Relaxed structures from a DFT study of interstitial Au at the Frank partial of interstitial type in Si (Fd-3m)

They can include metastable forms and reference structures, such as a clean host or a free molecule. Learned potentials proposed many of the starting structures, and made any amorphous part.

The defect in the dipole's cell (AuSi624, charge -1), relaxed in r2SCAN:
625
Lattice="20.0514 -20.3168 -0.0005 20.2121 20.3168 -0.0013 0 0 15.3992" pbc="T T T"
Si 25.353 -12.417 0.013
Si 25.368 -10.079 0.043
Si 18.651 -9.76 0.018
Si 14.123 -9.148 0.011
Si 20.898 -9.022 0.032
Si 14.141 -6.757 0.046
Si 29.943 -4.303 0.038
Si 25.576 6.818 0.046
Si 18.806 9.02 0.035
Si 25.588 9.208 0.005
Si 21.053 9.775 0.018
Si 14.33 10.041 0.043
Si 14.338 12.386 0.005
Si 27.655 -9.562 0.079
Si 27.648 -7.189 0.081
Si 20.92 -6.672 0.065
Si 29.929 -6.666 0.052
Si 23.197 -5.999 0.077
Si 16.377 -5.893 0.064
Si 23.233 -3.623 0.107
Si 16.392 -3.514 0.111
Si 25.516 -2.94 0.122
Si 11.807 -2.802 0.12
Si 18.671 -2.74 0.113
Si 21.066 2.747 0.122
Si 27.917 2.798 0.125
Si 23.353 3.531 0.121
Si 16.469 3.598 0.13
Si 23.349 5.916 0.066
Si 16.51 5.974 0.09
Si 9.783 6.542 0.12
Si 18.788 6.667 0.073
Si 12.052 7.113 0.099
Si 12.051 9.487 0.069
Si 25.462 -0.512 0.215
Si 18.714 -0.367 0.173
Si 20.984 0.372 0.164
Si 14.181 2.886 0.159
Si 9.761 4.149 0.17
Si 14.187 0.469 0.272
Si 11.922 -0.293 0.425
Si 27.697 0.216 0.359
Si 31.344 1.39 1.417
Si 8.286 -1.329 1.474
Si 5.998 -1.13 1.603
Si 33.623 1.154 1.617
Si 33.635 -1.108 1.734
Si 5.939 1.129 1.66
Si 3.826 1.952 1.749
Si 22.05 18.357 1.748
Si 19.691 -19.145 1.778
Si 6.382 -4.749 1.848
Si 8.504 -3.62 1.846
Si 35.76 -1.936 1.77
Si 37.747 1.978 1.776
Si 22.115 16.016 1.843
Si 19.896 19.16 1.776
Si 24.112 -16.068 1.875
Si 17.543 -15.996 1.859
Si 19.74 -15.213 1.868
Si 26.441 -13.268 1.938
Si 13.094 -13.174 1.88
Si 19.742 -12.884 1.905
Si 15.275 -12.213 1.897
Si 21.976 -12.169 1.92
Si 15.281 -9.856 1.932
Si 10.818 -9.537 1.902
Si 17.509 -9.013 1.947
Si 10.863 -7.165 1.893
Si 33.325 -4.746 1.872
Si 35.612 -4.246 1.859
Si 31.212 3.692 1.879
Si 6.358 4.727 1.898
Si 33.322 4.814 1.855
Si 28.862 7.259 1.909
Si 22.206 9.037 1.946
Si 28.896 9.631 1.9
Si 24.431 9.905 1.93
Si 17.702 12.156 1.917
Si 24.433 12.262 1.892
Si 19.935 12.888 1.899
Si 13.25 13.241 1.925
Si 26.615 13.244 1.875
Si 19.923 15.22 1.859
Si 28.744 -10.472 2.011
Si 21.994 -9.839 1.955
Si 24.268 -9.233 1.971
Si 31.012 -7.57 1.98
Si 24.277 -6.882 1.998
Si 17.526 -6.652 1.985
Si 26.552 -6.299 2.013
Si 12.988 -6.011 1.974
Si 19.787 -5.888 1.997
Si 26.572 -3.919 2.024
Si 12.977 -3.581 2.036
Si 19.822 -3.523 2.034
Si 28.871 -3.44 1.962
Si 22.109 -2.806 2.043
Si 15.241 -2.73 2.045
Si 19.908 3.528 2.04
Si 26.788 3.657 2.018
Si 19.934 5.893 2.001
Si 26.742 6.085 1.966
Si 13.12 6.191 2.033
Si 22.196 6.673 1.985
Si 15.399 6.818 2.011
Si 8.696 7.471 2.029
Si 15.417 9.182 1.974
Si 17.69 9.819 1.956
Si 10.968 10.385 1.994
Si 28.677 -1.106 2.148
Si 22.116 -0.423 2.09
Si 24.371 0.336 2.119
Si 17.588 0.421 2.114
Si 24.526 2.744 2.054
Si 17.616 2.797 2.058
Si 10.799 3.147 2.131
Si 13.082 3.788 2.073
Si 15.319 -0.338 2.171
Si 10.879 0.714 2.427
Si 30.589 -0.119 2.959
Si 8.82 -0.064 3.337
Si 5.015 -1.917 3.549
Si 32.362 -1.578 3.627
Si 7.143 1.596 3.577
Si 34.527 1.948 3.596
Si 20.729 -18.346 3.695
Si 2.857 -1.156 3.657
Si 36.767 -1.137 3.693
Si 2.818 1.155 3.672
Si 36.701 1.177 3.686
Si 18.865 18.363 3.702
Si 20.82 -16.006 3.786
Si 23.039 -15.275 3.803
Si 16.449 -15.226 3.789
Si 23.071 -12.964 3.842
Si 16.422 -12.902 3.825
Si 18.636 -12.106 3.835
Si 11.987 -10.151 3.83
Si 7.579 -7.676 3.804
Si 9.714 -6.517 3.81
Si 5.174 -4.204 3.763
Si 9.731 -4.131 3.794
Si 32.223 -3.899 3.778
Si 7.446 3.876 3.82
Si 34.485 4.247 3.79
Si 30.076 6.737 3.834
Si 32.19 7.828 3.815
Si 27.749 10.28 3.828
Si 21.051 12.117 3.827
Si 23.262 12.932 3.812
Si 16.607 12.964 3.838
Si 16.623 15.282 3.797
Si 23.218 15.252 3.771
Si 18.838 16.018 3.778
Si 25.352 -12.418 3.865
Si 25.367 -10.08 3.896
Si 18.643 -9.766 3.871
Si 27.653 -9.565 3.934
Si 14.144 -9.119 3.863
Si 20.89 -9.032 3.885
Si 27.648 -7.194 3.939
Si 14.152 -6.737 3.897
Si 20.913 -6.685 3.919
Si 29.928 -6.675 3.911
Si 23.188 -6.025 3.932
Si 16.387 -5.882 3.916
Si 29.939 -4.324 3.906
Si 30.136 4.415 3.859
Si 23.355 5.917 3.911
Si 16.509 5.975 3.94
Si 18.789 6.668 3.921
Si 25.583 6.808 3.894
Si 18.807 9.02 3.883
Si 25.593 9.2 3.856
Si 12.047 9.495 3.931
Si 21.054 9.775 3.866
Si 14.327 10.047 3.896
Si 14.332 12.392 3.858
Si 23.229 -3.659 3.962
Si 16.401 -3.506 3.963
Si 25.509 -2.992 3.976
Si 11.807 -2.802 3.971
Si 18.681 -2.734 3.967
Si 18.736 -0.363 4.032
Si 21.017 0.375 4.027
Si 21.07 2.748 3.966
Si 14.18 2.889 4.008
Si 28.111 3.229 3.953
Si 23.352 3.532 3.957
Si 16.469 3.6 3.98
Si 9.761 4.152 4.021
Si 9.783 6.545 3.971
Si 12.051 7.119 3.955
Si 25.411 -0.577 4.052
Si 14.185 0.471 4.124
Si 27.703 -0.529 4.21
Si 11.921 -0.293 4.276
Si 29.276 1.211 4.37
Si 8.285 -1.331 5.324
Si 5.996 -1.131 5.451
Si 5.938 1.129 5.507
Si 33.432 1.175 5.461
Si 19.704 -19.146 5.61
Si 35.706 -1.909 5.601
Si 33.562 -1.083 5.557
Si 3.825 1.952 5.595
Si 37.764 1.979 5.597
Si 22.056 18.354 5.588
Si 19.905 19.161 5.61
Si 24.113 -16.068 5.724
Si 17.548 -15.995 5.704
Si 19.745 -15.208 5.715
Si 10.863 -7.163 5.748
Si 6.382 -4.75 5.696
Si 33.303 -4.731 5.729
Si 35.589 -4.225 5.71
Si 8.503 -3.622 5.696
Si 6.36 4.729 5.749
Si 33.358 4.872 5.75
Si 24.434 12.261 5.74
Si 19.935 12.888 5.746
Si 26.615 13.244 5.723
Si 19.922 15.221 5.704
Si 22.117 16.014 5.689
Si 26.443 -13.266 5.79
Si 13.105 -13.131 5.753
Si 19.749 -12.877 5.755
Si 15.286 -12.192 5.761
Si 21.984 -12.156 5.771
Si 15.288 -9.84 5.789
Si 22.01 -9.823 5.807
Si 10.819 -9.534 5.757
Si 24.287 -9.207 5.825
Si 17.516 -9.003 5.802
Si 17.533 -6.643 5.838
Si 12.988 -6.01 5.826
Si 19.796 -5.879 5.85
Si 31.151 1.55 5.794
Si 19.936 5.893 5.848
Si 26.742 6.096 5.831
Si 22.199 6.672 5.832
Si 28.859 7.276 5.767
Si 22.207 9.036 5.793
Si 15.417 9.183 5.823
Si 28.894 9.643 5.761
Si 17.69 9.818 5.803
Si 24.432 9.904 5.778
Si 17.702 12.156 5.762
Si 13.243 13.254 5.778
Si 28.745 -10.467 5.866
Si 31.003 -7.542 5.856
Si 24.316 -6.847 5.852
Si 26.598 -6.24 5.869
Si 26.692 -3.842 5.878
Si 12.978 -3.579 5.887
Si 19.837 -3.514 5.886
Si 29.011 -3.311 5.851
Si 22.13 -2.796 5.893
Si 15.242 -2.729 5.895
Si 24.538 2.748 5.868
Si 17.619 2.798 5.906
Si 19.911 3.528 5.886
Si 26.792 3.671 5.89
Si 13.081 3.788 5.924
Si 31.222 3.858 5.862
Si 13.12 6.191 5.885
Si 15.399 6.819 5.86
Si 8.698 7.475 5.882
Si 10.964 10.406 5.86
Si 22.178 -0.414 5.954
Si 15.32 -0.338 6.02
Si 24.46 0.344 5.998
Si 17.59 0.422 5.962
Si 10.798 3.148 5.981
Au 28.87 -0.938 6.295
Si 10.876 0.714 6.276
Si 8.817 -0.064 7.186
Si 5.013 -1.917 7.397
Si 7.14 1.595 7.426
Si 34.556 1.948 7.375
Si 20.729 -18.345 7.536
Si 32.494 -1.579 7.55
Si 2.854 -1.156 7.502
Si 36.775 -1.135 7.512
Si 30.775 0.037 7.521
Si 2.817 1.156 7.517
Si 36.724 1.181 7.497
Si 18.871 18.363 7.528
Si 20.823 -16.004 7.634
Si 16.477 -15.22 7.645
Si 5.174 -4.204 7.611
Si 9.729 -4.129 7.645
Si 16.622 15.282 7.634
Si 23.218 15.251 7.619
Si 18.838 16.018 7.622
Si 23.042 -15.27 7.651
Si 23.078 -12.958 7.692
Si 16.438 -12.895 7.678
Si 25.358 -12.407 7.716
Si 18.65 -12.093 7.686
Si 11.963 -10.184 7.689
Si 25.378 -10.067 7.747
Si 18.661 -9.75 7.722
Si 14.127 -9.136 7.717
Si 20.911 -9.006 7.735
Si 7.574 -7.669 7.658
Si 14.144 -6.748 7.749
Si 9.712 -6.514 7.663
Si 32.24 -3.884 7.669
Si 7.446 3.876 7.67
Si 34.524 4.241 7.651
Si 29.952 4.326 7.748
Si 29.98 6.681 7.721
Si 32.135 7.778 7.681
Si 18.808 9.02 7.73
Si 25.589 9.211 7.712
Si 21.055 9.774 7.714
Si 14.327 10.049 7.745
Si 27.745 10.29 7.686
Si 21.051 12.116 7.674
Si 14.333 12.394 7.705
Si 23.262 12.93 7.661
Si 16.608 12.964 7.68
Si 27.664 -9.545 7.787
Si 27.668 -7.167 7.792
Si 20.945 -6.652 7.768
Si 29.94 -6.616 7.809
Si 23.229 -5.966 7.777
Si 16.381 -5.887 7.766
Si 29.94 -4.241 7.808
Si 23.302 -3.583 7.804
Si 16.399 -3.509 7.812
Si 25.608 -2.88 7.802
Si 11.806 -2.801 7.821
Si 18.68 -2.735 7.813
Si 21.078 2.749 7.807
Si 23.366 3.529 7.792
Si 16.469 3.6 7.827
Si 23.356 5.916 7.758
Si 16.51 5.975 7.788
Si 9.784 6.545 7.822
Si 18.79 6.668 7.768
Si 25.579 6.823 7.752
Si 12.051 7.121 7.806
Si 12.048 9.498 7.784
Si 18.739 -0.363 7.875
Si 25.694 -0.442 7.908
Si 21.022 0.374 7.865
Si 14.181 2.887 7.857
Si 27.931 2.933 7.856
Si 9.762 4.152 7.871
Si 14.184 0.47 7.971
Si 11.919 -0.293 8.125
Si 27.98 0.46 8.109
Si 8.281 -1.329 9.175
Si 5.992 -1.131 9.3
Si 33.687 1.166 9.342
Si 31.407 1.389 9.336
Si 33.743 -1.098 9.431
Si 5.934 1.129 9.355
Si 3.821 1.953 9.443
Si 37.764 1.982 9.432
Si 22.05 18.356 9.433
Si 19.703 -19.145 9.451
Si 6.379 -4.746 9.548
Si 8.501 -3.62 9.547
Si 35.84 -1.945 9.468
Si 22.116 16.016 9.536
Si 19.897 19.16 9.451
Si 24.114 -16.067 9.572
Si 17.564 -15.992 9.559
Si 19.758 -15.204 9.568
Si 26.445 -13.264 9.639
Si 13.09 -13.179 9.594
Si 19.759 -12.871 9.605
Si 15.273 -12.212 9.605
Si 21.994 -12.147 9.62
Si 15.283 -9.856 9.636
Si 10.813 -9.534 9.612
Si 17.512 -9.008 9.649
Si 10.861 -7.163 9.6
Si 33.328 -4.742 9.586
Si 35.618 -4.248 9.568
Si 31.193 3.7 9.6
Si 6.36 4.73 9.598
Si 33.316 4.812 9.576
Si 28.826 7.297 9.644
Si 22.205 9.035 9.643
Si 28.882 9.658 9.625
Si 24.428 9.908 9.633
Si 17.703 12.156 9.608
Si 24.431 12.264 9.593
Si 19.936 12.888 9.594
Si 13.255 13.247 9.635
Si 26.612 13.247 9.577
Si 19.923 15.22 9.55
Si 28.749 -10.464 9.714
Si 22.021 -9.811 9.656
Si 24.297 -9.187 9.672
Si 31.012 -7.54 9.714
Si 24.326 -6.822 9.699
Si 17.534 -6.647 9.684
Si 26.608 -6.207 9.714
Si 12.985 -6.011 9.677
Si 19.798 -5.877 9.694
Si 26.652 -3.793 9.737
Si 12.976 -3.58 9.736
Si 19.841 -3.513 9.728
Si 22.136 -2.787 9.73
Si 15.24 -2.73 9.743
Si 24.505 2.754 9.735
Si 19.913 3.527 9.729
Si 19.935 5.892 9.696
Si 26.725 6.099 9.694
Si 13.122 6.187 9.732
Si 22.197 6.67 9.68
Si 15.4 6.818 9.709
Si 8.7 7.477 9.732
Si 15.419 9.183 9.671
Si 17.692 9.818 9.651
Si 10.968 10.406 9.716
Si 28.923 -3.134 9.751
Si 22.185 -0.41 9.784
Si 24.475 0.348 9.801
Si 17.588 0.421 9.804
Si 17.62 2.797 9.752
Si 10.799 3.146 9.83
Si 26.74 3.664 9.756
Si 13.082 3.785 9.772
Si 15.319 -0.339 9.866
Si 28.822 -0.659 10.126
Si 10.873 0.714 10.126
Si 8.813 -0.062 11.037
Si 30.847 0.083 11.136
Si 5.005 -1.914 11.247
Si 32.528 -1.576 11.338
Si 7.132 1.595 11.277
Si 34.659 1.957 11.284
Si 20.725 -18.345 11.384
Si 2.844 -1.156 11.353
Si 36.831 -1.139 11.391
Si 2.813 1.156 11.366
Si 36.803 1.176 11.372
Si 18.914 18.356 11.399
Si 20.83 -16.004 11.486
Si 23.047 -15.269 11.501
Si 16.471 -15.216 11.487
Si 23.081 -12.956 11.54
Si 16.438 -12.894 11.523
Si 18.65 -12.094 11.533
Si 11.962 -10.204 11.532
Si 7.569 -7.664 11.515
Si 9.709 -6.514 11.514
Si 5.171 -4.2 11.462
Si 9.727 -4.129 11.496
Si 32.251 -3.873 11.504
Si 7.444 3.874 11.519
Si 29.967 4.209 11.534
Si 34.517 4.248 11.487
Si 29.991 6.599 11.533
Si 32.128 7.75 11.518
Si 27.734 10.295 11.545
Si 21.05 12.116 11.524
Si 23.259 12.936 11.511
Si 16.617 12.954 11.535
Si 16.64 15.269 11.493
Si 23.215 15.256 11.468
Si 18.853 16.013 11.477
Si 25.361 -12.403 11.563
Si 25.38 -10.061 11.594
Si 18.657 -9.753 11.569
Si 27.666 -9.538 11.631
Si 14.124 -9.146 11.562
Si 20.906 -9.01 11.582
Si 27.663 -7.156 11.635
Si 14.143 -6.756 11.596
Si 20.934 -6.659 11.616
Si 29.927 -6.573 11.632
Si 23.214 -5.976 11.627
Si 16.38 -5.891 11.612
Si 29.937 -4.165 11.647
Si 23.342 5.915 11.614
Si 16.511 5.974 11.637
Si 18.79 6.667 11.618
Si 25.566 6.816 11.612
Si 18.807 9.02 11.58
Si 25.581 9.207 11.568
Si 12.053 9.481 11.626
Si 21.054 9.773 11.564
Si 14.331 10.042 11.596
Si 14.342 12.387 11.558
Si 23.26 -3.599 11.659
Si 16.397 -3.512 11.658
Si 25.545 -2.892 11.672
Si 11.805 -2.802 11.671
Si 18.678 -2.737 11.657
Si 18.733 -0.364 11.715
Si 21.012 0.374 11.699
Si 21.06 2.748 11.663
Si 27.906 2.847 11.679
Si 14.183 2.885 11.706
Si 23.337 3.53 11.654
Si 16.473 3.599 11.677
Si 9.76 4.148 11.72
Si 9.784 6.541 11.67
Si 12.054 7.109 11.653
Si 25.53 -0.465 11.791
Si 14.184 0.468 11.819
Si 11.918 -0.294 11.974
Si 27.779 0.312 11.972
Si 8.276 -1.327 13.024
Si 31.382 1.383 13.05
Si 5.987 -1.13 13.151
Si 5.927 1.129 13.208
Si 33.666 1.161 13.18
Si 19.729 -19.146 13.318
Si 35.819 -1.943 13.312
Si 33.712 -1.103 13.271
Si 3.811 1.951 13.297
Si 37.799 1.984 13.31
Si 22.061 18.355 13.298
Si 19.911 19.16 13.325
Si 24.112 -16.07 13.424
Si 17.562 -15.991 13.403
Si 19.756 -15.204 13.414
Si 13.086 -13.185 13.436
Si 10.861 -7.172 13.445
Si 6.376 -4.741 13.4
Si 33.327 -4.741 13.43
Si 35.619 -4.248 13.413
Si 8.499 -3.617 13.397
Si 31.195 3.679 13.426
Si 6.358 4.727 13.447
Si 33.312 4.806 13.416
Si 24.427 12.27 13.443
Si 19.939 12.885 13.447
Si 26.607 13.255 13.429
Si 19.93 15.217 13.406
Si 22.121 16.015 13.391
Si 26.442 -13.267 13.486
Si 19.757 -12.873 13.453
Si 15.269 -12.217 13.45
Si 21.991 -12.151 13.468
Si 15.278 -9.861 13.483
Si 22.014 -9.817 13.504
Si 10.813 -9.548 13.455
Si 24.29 -9.198 13.52
Si 17.507 -9.014 13.497
Si 31.012 -7.551 13.523
Si 24.312 -6.835 13.548
Si 17.525 -6.653 13.533
Si 12.985 -6.016 13.524
Si 19.787 -5.886 13.543
Si 19.932 5.893 13.55
Si 26.73 6.059 13.533
Si 22.193 6.672 13.536
Si 28.842 7.243 13.465
Si 22.202 9.037 13.496
Si 15.421 9.178 13.522
Si 28.891 9.621 13.457
Si 17.693 9.814 13.503
Si 24.422 9.915 13.483
Si 10.967 10.397 13.541
Si 17.708 12.151 13.464
Si 13.255 13.246 13.478
Si 28.746 -10.469 13.557
Si 26.593 -6.227 13.562
Si 26.626 -3.818 13.584
Si 12.976 -3.584 13.584
Si 19.82 -3.522 13.58
Si 28.905 -3.182 13.612
Si 22.105 -2.798 13.586
Si 15.24 -2.733 13.592
Si 22.117 -0.42 13.64
Si 24.484 2.741 13.592
Si 17.618 2.796 13.607
Si 19.91 3.527 13.589
Si 26.742 3.61 13.599
Si 13.083 3.782 13.622
Si 13.123 6.182 13.582
Si 15.401 6.815 13.56
Si 8.697 7.473 13.578
Si 15.317 -0.34 13.715
Si 24.371 0.339 13.675
Si 17.585 0.42 13.651
Si 10.799 3.145 13.679
Si 28.801 -0.73 13.937
Si 10.876 0.712 13.976
Si 8.816 -0.062 14.884
Si 30.827 0.104 14.865
Si 5.011 -1.913 15.104
Si 7.136 1.595 15.124
Si 34.63 1.952 15.131
Si 32.48 -1.578 15.173
Si 2.852 -1.154 15.214
Si 36.792 -1.141 15.249
Si 2.813 1.157 15.229
Si 36.779 1.174 15.22
Si 20.723 -18.346 15.257
Si 20.82 -16.006 15.338
Si 16.471 -15.22 15.332
Si 5.171 -4.199 15.316
Si 9.729 -4.129 15.342
Si 32.237 -3.886 15.345
Si 34.517 4.246 15.327
Si 16.637 15.271 15.341
Si 23.216 15.255 15.324
Si 18.85 16.013 15.326
Si 18.885 18.358 15.255
Si 23.039 -15.275 15.352
Si 23.072 -12.964 15.391
Si 16.435 -12.898 15.369
Si 18.646 -12.099 15.38
Si 11.961 -10.206 15.379
Si 7.575 -7.672 15.354
Si 9.712 -6.514 15.358
Si 7.445 3.875 15.369
Si 29.976 4.189 15.375
Si 29.997 6.585 15.374
Si 32.129 7.748 15.361
Si 27.745 10.284 15.378
Si 21.05 12.117 15.378
Si 23.259 12.934 15.366
Si 16.614 12.955 15.384
